Calculated properties

2H-tungsten diselenide in P63/mmc, N-N pair (N_Se–N_Se), 2H, expt. lattice constants, q = 0, Cs defect symmetry; PBEsol; average N–W distance over 3 neighbors for the second of the defect's two N atoms 2.007 Å; ⟨d(N–W)⟩ over 3 W neighbors of one of the defect's two N atoms 2.007 Å